Relaxed structures from a DFT study of the aqueous oxidation of the Si-H bond of SiH(SiH3)2-H (a cluster model of silicon) by H2SO5; 3 further explicit waters, its parts already together, one-step oxidation

They can include metastable forms and fragments. Learned potentials proposed many of the starting structures.

The products' complex (16 H, 8 O, 1 S and 3 Si atoms, singlet), relaxed in B3LYP-D4 in a continuum of water:
28
pbc="F F F"
Si -3.087 -1.045 -0.872
Si -1.713 -0.775 1.013
Si -1.752 1.347 2.034
H 0.231 -1.014 -0.479
O -0.084 -1.144 0.519
O 2.674 -1.925 -1.301
S 2.028 -1.031 -2.248
O 2.738 0.373 -2.152
O 2.141 -1.407 -3.641
O 0.605 -0.79 -1.852
O 1.904 -0.525 1.965
O 2.196 1.55 0.051
O -0.396 1.681 -0.811
H -2.852 -2.374 -1.492
H -4.49 -0.964 -0.39
H -2.843 0.024 -1.869
H -2.001 -1.838 2.01
H -2.482 2.336 1.206
H -0.363 1.805 2.28
H -2.451 1.224 3.342
H 0.712 -0.932 1.147
H 2.567 0.83 -1.237
H 2.591 -1.212 2.008
H 1.694 -0.299 2.887
H 1.244 1.741 -0.131
H 2.187 0.9 0.785
H -0.204 1.027 -1.507
H -0.795 2.437 -1.265
